Computed values

1. PtCuSb (Cmce): r2SCAN number of 5p electrons per antimony atom in filled states 3.3, centroid of the occupied Sb 5p PDOS (E$_F$ = 0) -4.11 eV